DFT results

compound	space group	case	method	modulus of rigidity (G) [GPa]	Young's modulus [GPa]
W3CrB2	Fmm2	no spin	r2SCAN meta-GGA	179	456